DFT results

Task: estimate the DFT (r2SCAN) result for NaSi$_6$ (space group Cmcm).
Answer: unscreened Drude plasma frequency ħω_p 3.99 eV, minimum Drude plasma frequency over polarization directions 2.07 eV, lowest plasmon energy 1.82 eV, spectral width of the transmission window above the plasmon 0.00 eV, solar absorptance α$_s$ (opaque) 56 % and T$_{lum}$ (film thickness 10 nm) 50 %

Q: What does r2SCAN+rVV10 give for K$_2$AgPbBr$_5$ (space group Cmc2$_1$)?
A: The mean Bader basin volume V$_{Bader}$ of K is 21.8 Å³, the mean Bader basin volume V$_{Bader}$ of Ag is 23.5 Å³, the mean Bader basin volume V$_{Bader}$ of Pb is 25.2 Å³ and the mean Bader basin volume V$_{Bader}$ of Br is 38.4 Å³.

Task: estimate the DFT (r2SCAN) result for BaCuZn (space group P63/mmc).
Answer: Ba 5d PDOS at E$_F$ (states/eV/Ba atom) 1.03, Cu 3d PDOS at E$_F$ (states/eV/Cu atom) 0.062 and Zn 3d PDOS at E$_F$ (states/eV/Zn atom) 0.005

Q: What does DFT (r2SCAN) give for NaMgHg$_2$F$_8$ (space group C2/m)?
A: The atomic volume is 14.3 Å3/atom.

Q: What does r2SCAN+U give for AcMn$_3$Cr$_4$O$_{12}$ (space group Im$\bar{3}$)?
A: The max. NQR freq. (O) is 1.12 MHz.

Q: What does DFT (r2SCAN) give for Sr$_2$MgIn$_2$ (space group C2/m)?
A: The 400–700 nm absorption cross section per volume of a sphere in water in the small-particle limit is 24 μm²/μm³ and the 700–1350 nm absorption cross section per volume of a sphere in water in the small-particle limit is 6.5 μm²/μm³.

Task: estimate the DFT (r2SCAN) result for Ti$_2$PdC (space group Cmcm).
Answer: formation energy per atom -0.76 eV atom⁻¹

Q: What does DFT (r2SCAN) give for Ba$_4$Au$_2$In (space group Cmmm)?
A: The 400–700 nm absorption cross section per volume of a sphere in water in the small-particle limit is 35 μm²/μm³ and the 700–1350 nm absorption cross section per volume of a sphere in water in the small-particle limit is 8.8 μm²/μm³.